Calculated properties

[r2SCAN] amorphous InGaZnO4, O atom (bonded to 2 Ga and 1 Zn; 2.87 Å from the defect) at an O vacancy (charge 0; the missing O was bonded to 3 In and 1 Ga; nearest metals Ga at 1.4 Å, In at 1.9 Å, In at 2.2 Å, In at 2.6 Å and Ga at 3.4 Å) (remark: not checked against measurements; a learned potential made the glass; with the core hole its sign may differ): initial-state O 1s core-level shift (CLS) from the mean O binding energy in the defect-free film = 0.37 eV, defect-induced initial-state shift in the O 1s binding energy of the same atom = -0.14 eV